Simulation summary

SrCu<sub>3</sub>O<sub>4</sub> (Cmmm, no. 65) | r2SCAN meta-GGA | largest spin moment on one atom 0.573 μB
β-CeZnPO, (10-10) biaxial strain, ε = -0.75% | MACE-MPA-0 (machine-learned potential) | volume 17.6 Å³/atom
KLiZnTe2 (I-4m2) | GGA-PBEsol | lattice constant a 4.339 Å | lattice constant c 14.69 Å | density 4.402 g/cm³ | mean distance to the nearest neighbour 2.903 Å
Ca6SO2I6 (P-31m) | rVV10 | bulk modulus 28 GPa
FeV2S6 (C2/m) | r2SCAN+rVV10 (remark: doubtful) | density of states within about 0.2 eV of the Fermi level 0.330 states/eV per atom
tetragonal TiRh, (001) biaxial strain, ε = +2% | AM05 | density of states within about 0.2 eV of the Fermi level 1.335 states/eV per atom | mean Fermi velocity 3.430 10⁵ m/s
Au<sub>3</sub>Cu<sub>3</sub>Ga<sub>2</sub> (Pmmm, no. 47) | r2SCAN+SOC | formation energy -0.09 eV/atom
LaMnAl<sub>6</sub> (P4/mmm, no. 123), AFM stacking of FM (001) layers | r2SCAN meta-GGA | density of states within about 0.4 eV of the Fermi level 0.350 states/eV per atom | largest spin moment on one atom 3.044 μB | energy relative to the ferromagnetic start 18.13 meV per Mn atom
Ti2Mn3Au (P63/mmc) | MACE-MPA-0 (machine-learned potential) (remark: without LO-TO splitting) | highest zone-center phonon 266 cm-1
Ag<sub>4</sub>TeSe<sub>2</sub> (P1, no. 1), uniaxial [100] strain of +2%, laterally clamped | r2SCAN meta-GGA | density of states within about 0.4 eV of the Fermi level 0.109 states/eV per atom
Ta2NbS4 (Pm) | r2SCAN meta-GGA | formation energy -1.20 eV/atom
C15 ZrFe<sub>2</sub> (Fd-3m, no. 227), (001) biaxial strain, ε = -1% | AM05 | calculated band gap 0.00 eV